Computed values

1. tetragonal rutile SnO2, Cr dopant on a Sn site, charge +1, spin 1/2, about D2h symmetry, nucleus: Sn with 6 O at 2.05 to 2.15 Å, 3.69 Å from the atom with the most spin, mean of 4 alike: PBEsol on HSE06 geometries (remark: the ground state is unsure; the isotropic part lacks core polarization) ¹¹⁹Sn isotropic hyperfine parameter -31.8 MHz, anisotropic part (A∥ − a)/2 of the ¹¹⁹Sn hyperfine interaction -1.13 MHz